| Crystal | Space group | Case | Theory | Remark | Result | experiment |
|---|---|---|---|---|---|---|
| intermetallic Fe2Zn3 | I4/mmm | - | DFT (r2SCAN) | - | Fe 3d electron count per atom (filled states) 6.9; EF-referenced center of mass of the occupied Fe 3d partial DOS -2.67 eV; Zn 3d electron count per atom (filled states) 10; EF-referenced center of mass of the occupied Zn 3d partial DOS -7.75 eV | - |
| HgVBr3 | P-1 | - | r2SCAN+U+rVV10 | - | average net Bader charge per Hg atom 0.05 e; average net Bader charge per V atom 1.60 e; average net Bader charge per Br atom -0.55 e | - |
| calcium copper zinc phosphide (Ca4Cu3Zn2P5) | P6_3/mmc | - | hybrid DFT (HSE06) | - | theoretical direct band gap 1.04 eV; theoretical Eg^SOC 0.58 eV | - |
| ScCu8Au3 | P3m1 | - | DFT (r2SCAN) | - | Fermi-level DOS including spin-orbit effects 0.33 per eV per atom | - |
| Ce2Ir5B2 | R-3m | - | DFT (r2SCAN) | - | mean Bader atomic volume of cerium 17.7 Å3; mean Bader atomic volume of iridium 17.7 Å3; mean Bader atomic volume of boron 6.5 Å3 | - |
| La4SbAs3 | Pmmm | - | hybrid DFT (HSE06) | - | theoretical Eg^SOC 0.00 eV | - |
| intermetallic ZrCuAl2 | P4/mmm | - | DFT (r2SCAN) | - | interband part of Im ε(ω) at a photon energy of 0.5 eV 26; interband part of Im ε(ω) at a photon energy of 0.75 eV 24; interband part of Im ε(ω) at a photon energy of 1 eV 23; interband part of Im ε(ω) at a photon energy of 1.25 eV 19; interband part of Im ε(ω) at a photon energy of 1.5 eV 16; interband part of Im ε(ω) at a photon energy of 2 eV 13 | - |
| intermetallic Mg3Sn2 | R-3c | - | DFT (r2SCAN) | - | ε′(633 nm) 23; imaginary permittivity ε″ at 633 nm 13 | - |
| Y3NiSn7 | Amm2 | - | DFT (r2SCAN) | - | mean Bader atomic volume of yttrium 17.4 Å3; mean Bader atomic volume of nickel 16.1 Å3; mean Bader atomic volume of tin 28.7 Å3 | - |
| Sr2OSe | P4/nmm | - | r2SCAN+rVV10 | - | V/N 24.4 A^3/atom | - |
| lanthanum copper gallium phosphide (LaCu2GaP) | I4mm | - | DFT (r2SCAN) | - | Cu quadrupolar coupling constant CQ (absolute value) 8.71 MHz; position of the highest-frequency peak in the copper NQR spectrum 4.39 MHz; gallium electric field gradient (Vzz) 5.53 ×10²¹ V/m²; EFG asymmetry parameter η at the Ga site 0.00; Ga quadrupolar coupling constant CQ (absolute value) 22.9 MHz; position of the highest-frequency peak in the gallium NQR spectrum 11.4 MHz | - |
| intermetallic WPd6Cu | P4/mmm | - | DFT (r2SCAN) | - | density of states at the Fermi energy 0.42 per eV per atom | - |
| La6RhIr2Pt | R3 | - | DFT (r2SCAN) | - | ε′(633 nm) 2.6; imaginary permittivity ε″ at 633 nm 12 | - |
| intermetallic YBi2 | I4/mcm | - | r2SCAN+rVV10 | - | Drude plasma energy ħΩ_p 5.18 eV; RMS Fermi velocity 9.42 ×10⁵ m/s; figure of merit ρ0λ 18.2 ×10⁻¹⁶ Ω m²; lowest plasma frequency ωp 1.08 eV; highest plasma frequency ωp in any direction 6.30 eV; ρλ product along the best axis 12.3 ×10⁻¹⁶ Ω m² | - |
| Ce2OsRhAs2O2 | P-4m2 | - | DFT (r2SCAN) | - | nearest-neighbour bond length d(Ce–O) 2.36 angstrom; nearest-neighbour bond length d(Os–As) 2.43 angstrom; nearest-neighbour bond length d(Rh–As) 2.43 angstrom | - |
| CrCs2IF6 | I4/mmm | - | r2SCAN+U | - | modulus of the Cr atomic spin moment with SO coupling 2.37 μ_B; total ms (with SOC) 3.00 μB per formula unit | - |
| intermetallic Ba2PdGa3Sn4 | P-4m2 | - | DFT (r2SCAN) | - | bare Drude plasma energy 3.84 eV; minimum unscreened plasma energy over polarizations 1.46 eV; lowest plasmon energy 11.51 eV; plasmonic FOM (−Re ε/Im ε) at 633 nm 0.07; solar absorptance αs (opaque) 39 %; visible light transmittance of a 10 nm film 23 % | - |
| rubidium titanium bromide (RbTi2Br6) | C2/m | - | r2SCAN+U+rVV10 | - | average net Bader charge per Rb atom 0.87 e; average net Bader charge per Ti atom 1.67 e; average net Bader charge per Br atom -0.70 e | - |
| intermetallic Hf4MnIr3 | I4/mmm | recoil-free γ-ray resonance absorption by iridium-193 | DFT (r2SCAN) | - | ⟨δ⟩ relative to Ir metal 1.49 mm/s | - |
| SiO2 | Cmce | - | hybrid DFT (HSE06) | - | theoretical band gap 7.18 eV | SiO2 (phase not stated): band gap = 9.0 eV (300 K) |
| intermetallic Mg2PdPt6 | P4_2/mnm | - | DFT (r2SCAN) | - | Drude plasma energy ħΩ_p 2.98 eV; RMS Fermi velocity 3.26 ×10⁵ m/s; figure of merit ρ0λ 20.3 ×10⁻¹⁶ Ω m²; lowest plasma frequency ωp 2.86 eV; highest plasma frequency ωp in any direction 3.03 eV; ρλ product along the best axis 18.9 ×10⁻¹⁶ Ω m² | - |
| calcium yttrium nickel germanide (CaYNi2Ge4) | Amm2 | - | DFT (r2SCAN) | metallic, and in good metals electrons carry most of the heat | bulk modulus divided by modulus of rigidity 2.03; longitudinal sound velocity 5.07 km s⁻¹; speed of sound (transverse waves) 2.76 km s⁻¹; average speed of sound 3.08 km s⁻¹; Debye temperature 351 K; κL,min 0.86 W/m·K | - |
| lanthanum rhodium silicide (La3Rh2Si4) | C2/m | - | DFT (r2SCAN) | - | R(450 nm) 47 %; R(550 nm) 43 %; R(633 nm) 46 %; R(650 nm) 47 % | - |
| intermetallic FePd4Au | Pmmm | - | DFT (r2SCAN) | - | shear elastic modulus 41.7 GPa; Young's modulus E 116 GPa; Poisson coefficient 0.39; density ρ 12.5 g/cm^3; K 177 GPa; elastic anisotropy (universal index) 2.6 | - |
| YGeS | I4/mmm | - | DFT (r2SCAN) | - | density of states at the Fermi energy 0.31 per eV per atom | - |
| intermetallic NbCo9Al2 | P4/mmm | - | DFT (r2SCAN) | - | interband part of Im ε(ω) at a photon energy of 0.5 eV 73; interband part of Im ε(ω) at a photon energy of 0.75 eV 39; interband part of Im ε(ω) at a photon energy of 1 eV 30; interband part of Im ε(ω) at a photon energy of 1.25 eV 33; interband part of Im ε(ω) at a photon energy of 1.5 eV 32; interband part of Im ε(ω) at a photon energy of 2 eV 27 | - |
| intermetallic U4FeGa12 | Im-3m | - | DFT (r2SCAN) | - | V/N 18.6 A^3/atom | - |
| BiAlTeO6 | P-31c | - | DFT (r2SCAN) | - | average net Bader charge per Bi atom 2.13 e; average net Bader charge per Al atom 2.59 e; average net Bader charge per Te atom 3.44 e; average net Bader charge per O atom -1.36 e | - |
| intermetallic Y3Zn2Al9 | Immm | - | DFT (r2SCAN) | - | C11 152 GPa; C12 56.8 GPa; C13 42.0 GPa; C22 134 GPa; C23 60.9 GPa; C33 135 GPa | - |
| Ga3Y8Te4S | R-3m | - | r2SCAN+rVV10 | - | S quadrupolar coupling constant CQ (absolute value) 2.60 MHz; position of the highest-frequency peak in the sulfur NQR spectrum 1.30 MHz | - |
| LiSiTe2 | P-1 | - | r2SCAN+rVV10 | - | smallest silicon–silicon separation d_min 2.33 angstrom; nearest-neighbour bond length d(Si–Te) 2.45 angstrom; nearest-neighbour bond length d(Li–Te) 2.92 angstrom | - |
| ZnAcGeI | R-3m | - | r2SCAN with spin–orbit coupling | - | spin-orbit-induced spin splitting in the valence band 0.00 meV; spin-splitting parameter α of the valence band 0.00 eV Å; spin-orbit-induced spin splitting in the conduction band 0.00 meV; spin-splitting coefficient α for conduction electrons 0.00 eV Å | - |